Computed values

r²SCAN gives CoGaAl2 in Cmcm an average volume per atom of 13.8 Å3/atom.
r²SCAN gives V6PdGa in Pm-3 an average volume per atom of 13.8 Å3/atom.